DFT results

PBEsol gives Li3PSe4 (space group Pmn21) (-2.4% biaxial strain in the (010) plane) an energy relative to the unstrained cell of 2.780 meV/atom and a mean in-plane stress, positive in tension of -0.811 GPa.

PET-OMAD-S (machine-learned potential) gives pentaniobium trisilicide (Nb5Si3) (space group I4/mcm, tetragonal) (+3% uniaxial strain along [100]) an energy relative to the unstrained cell of 11.80 meV/atom and a uniaxial stress, positive in tension of 7.925 GPa.